antiparallel bilayer of H-WTe2 on PtS2 with its upper layer shifted 1/6 of the cell's long diagonal from AbC CbC stacking, sites lettered from the bottom, anions in capitals, strained to a common lattice, AbC AcA is at 1/3; r2SCAN+rVV10 (remark: not checked against measurements); energy relative to AbC AcA stacking 69.00 meV per unit cell; d_int (distance between the layers' facing atomic planes) 3.661 Å; electrostatic potential jump from the vacuum below to the vacuum above 211.6 mV